Crystal; Symmetry; Case; Functional; Remark; Result; experiment
RbLiZnO2; #12; (110) face, thickness t = 12.7 Å; BEEF-vdW; -; EA 2.10 eV; -
Ti5Sb3; #140; (101) face, thickness t = 4.8 Å; DFT (PBEsol); -; specific surface energy 1.10 J/m2; -
Y2Pt6Si; #166; -; DFT (r2SCAN); -; V/N 17.6 Å³ per atom; -
Ba3Ge2Si2; #71; neutral germanium vacancy defect, 35-atom supercell, referenced to the pure elements; DFT (r2SCAN); -; E_form 1.62 eV; -
BeFeSi; I4mm; -; DFT (r2SCAN); -; "crystallographic density D_x 5.391 g cm⁻³; mean nearest-neighbour distance 2.301 Å; average bond length from Fe to its 10 closest atoms 2.341 Å"; BeFeSi (Γ): density = 5.13 g/cm³
Sc4Ga2AlBN8; #1; -; LAK; doubtful: it includes the strain energy of another functional's geometry; Sc2GaAlN4–Sc2GaBN4 mixing energy (Cm endmembers as reference) 67.00 meV atom⁻¹; -
MgHg3ZnTe5; R3m; (11-20) surface, 9.1 Å film; WC; -; IP 5.22 eV; -
MgV4AlC2; #187; -; EV93; -; calculated energy gap 0.00 eV; -